First-principles data

Fr<sub>2</sub>NpF<sub>6</sub> in #164 by r2SCAN+U => first-neighbor distance r(Np–F) 2.17 Å, first-neighbor distance r(Fr–F) 3.14 Å